First-principles data

## Y<sub>2</sub>Ag<sub>5</sub>Si<sub>2</sub> (yttrium silver silicide) (P4/mmm, no. 123)
DFT (PBEsol) results
cell volume per atom: 18.7 Å^3/atom

## intermetallic Sc<sub>2</sub>RuPt (Fm-3m, no. 225)
DFT (r2SCAN) results
near-Fermi-level density of states (DOS, window half-width ≈ 0.2 eV): 0.261 states/eV per atom
average v<sub>F</sub>: 5.579 10⁵ m/s

## Nb<sub>2</sub>Co<sub>2</sub>SiGe (P-4m2, no. 115)
DFT (r2SCAN) results
formation energy: -0.59 eV per atom

## C<sub>5</sub>H<sub>5</sub>FBrN (P2<sub>1</sub>/m, no. 11)
r2SCAN+D4 results
cell volume per atom: 12.2 Å^3/atom

## Sr<sub>2</sub>HfPtO<sub>6</sub> (strontium hafnium platinum oxide) (Fm-3m, no. 225), at 5 GPa
hybrid DFT (HSE06) results
cell volume per atom: 12.6 Å^3/atom

## Pb<sub>2</sub>ZnSnS<sub>4</sub> (lead zinc tin sulfide) (R-3m, no. 166), using the Pb<sub>2</sub>CdSnS<sub>4</sub> cell parameters
hybrid DFT (HSE06) results
theoretical band gap E<sub>g</sub>: 0.66 eV

## intermetallic Zr<sub>3</sub>Fe<sub>2</sub>Cu (Cmmm, no. 65), +1% (001) biaxial strain
PET-OMat-S (machine-learned potential) results
ΔE vs. the undeformed cell: 2.029 meV/atom
mean in-plane stress σ<sub>∥</sub> (positive = tensile): 2.020 GPa

## CuCr<sub>2</sub>Se<sub>4</sub> (copper chromium selenide) (Fd-3m, no. 227), under uniaxial strain of -1.5% in the [111] direction
DFT (PBEsol) results
theoretical band gap E<sub>g</sub>: 0.00 eV
experiment: unstrained CuCr2Se4 (spinel, Fd-3m): band gap 0 eV (metallic, no gap)

## intermetallic MgZrZn (P4/nmm, no. 129), using the MgZrAg cell parameters
PBEsol+SOC results
near-Fermi-level density of states (DOS, window half-width ≈ 0.2 eV): 0.704 states/eV per atom

## Pb<sub>2</sub>NbN<sub>3</sub> (lead niobium nitride) (C2/c, no. 15)
DFT (r2SCAN) results
hole effective mass (harmonic mean over directions): 2.763 m0

## MgAuSb (magnesium gold antimonide) (F-43m, no. 216)
HSEsol results
near-Fermi-level density of states (DOS, window half-width ≈ 0.2 eV): 0.098 states/eV per atom

## Pb<sub>5</sub>S<sub>2</sub>SeTe<sub>2</sub> (I4mm, no. 107)
DFT (r2SCAN) results
hole effective mass (harmonic mean over directions): 0.303 m0

## intermetallic CaMg<sub>2</sub>Ir (Cmcm, no. 63)
DFT (r2SCAN) results
near-Fermi-level density of states (DOS, window half-width ≈ 0.2 eV): 0.385 states/eV per atom

## LiVRhTl (F-43m)
EV93 results
theoretical band gap E<sub>g</sub>: 0.46 eV

## Tl<sub>2</sub>Cu<sub>2</sub>TiSe<sub>4</sub> (thallium copper titanium selenide) (C2/m, no. 12)
hybrid DFT (HSE06) results
remark: doubtful
theoretical lowest direct bandgap: 0.388 eV

## Mg<sub>2</sub>MoO<sub>5</sub> (magnesium molybdenum oxide) (Cmcm, no. 63), at 15 GPa
DFT (r2SCAN) results
median optical transition energy E<sub>med</sub>: 5.574 eV

## Zr3ZnIn2 (P4/mmm)
PET-MAD-S 1.6 (machine-learned potential) results
cell volume per atom: 20.7 Å^3/atom

## MoReGaC (molybdenum rhenium gallium carbide) (P-3m1, no. 164)
PET-OMat-S (machine-learned potential) results
remark: without LO-TO splitting
highest optical phonon frequency at Γ: 604 cm^-1

## Hf<sub>2</sub>ZrS<sub>4</sub>Te<sub>2</sub> (P-3m1, no. 164)
DFT (LDA) results
near-Fermi-level density of states (DOS, window half-width ≈ 0.2 eV): 0.257 states/eV per atom

## ordered Hf<sub>0.25</sub>Ti<sub>0.75</sub>O<sub>2</sub> (Immm, no. 71), under uniaxial strain of -0.8% in the [100] direction
hybrid DFT (HSE06) results
distance from oxygen to the furthest atom in its first coordination sphere: 2.065 angstrom
average transverse strain: 0.268 %

## Y<sub>2</sub>Mn<sub>2</sub>Ga<sub>2</sub>Si (yttrium manganese gallium silicide) (C2/m, no. 12)
hybrid DFT (HSE06) results
theoretical band gap E<sub>g</sub>: 0.00 eV

## intermetallic Ti<sub>4</sub>NiAl<sub>5</sub> (P4/mmm, no. 123)
hybrid DFT (HSE06) results
cell volume per atom: 15.2 Å^3/atom

## Zr<sub>2</sub>Te (zirconium telluride) (Cmcm, no. 63), +1.5% (010) biaxial strain
rMS-RPBEl results
near-Fermi-level density of states (DOS, window half-width ≈ 0.2 eV): 0.691 states/eV per atom

## Pt<sub>8</sub>Ge (platinum germanide) (I4/mmm, no. 139)
OFR2 results
near-Fermi-level density of states (DOS, window half-width ≈ 0.2 eV): 1.031 states/eV per atom

## PtN<sub>2</sub>O<sub>2</sub> (R-3m, no. 166)
rev-vdW-DF2 results
C<sub>13</sub>: 10.62 GPa
C<sub>33</sub>: 24.04 GPa
C<sub>44</sub>: 1.83 GPa
median optical transition energy E<sub>med</sub>: 4.644 eV
Hill-averaged Poisson ratio: 0.288

## LuFe<sub>2</sub>CoC (lutetium iron cobalt carbide) (P4/mmm, no. 123), using the ScFe<sub>2</sub>CoC cell parameters
DFT (r2SCAN) results
remark: doubtful: a control may not isolate what it is meant to, or may not be quite as described
total magnetic moment per atom: 0.93 μ_B/atom

## Nb2VMn3 (P63/mmc), spins 120° order
DFT (PBEsol) results
remark: doubtful
total magnetic moment per atom: 0.00 μ_B/atom

## CsLuCdTe3 (Cmcm)
optB88-vdW results
remark: doubtful
electron band mass: 0.43 m0

## C6H4BrNO (P21), at 1 GPa
DD-RSH-CAM results
theoretical band gap E<sub>g</sub>: 3.83 eV

## Y<sub>3</sub>HfO (yttrium hafnium oxide) (Pm-3m, no. 221)
MS-PBEl results
near-Fermi-level density of states (DOS, window half-width ≈ 0.2 eV): 1.239 states/eV per atom

## PdGe<sub>4</sub> (palladium germanide) (P3<sub>1</sub>21, no. 152)
DFT (LDA) results
remark: doubtful: it includes the strain energy of another functional's geometry
formation energy: -0.10 eV per atom

## boron triiodide (P6<sub>3</sub>/m, no. 176), at 4 GPa
DFT (r2SCAN) results
remark: doubtful
hole effective mass (harmonic mean over directions): 0.649 m0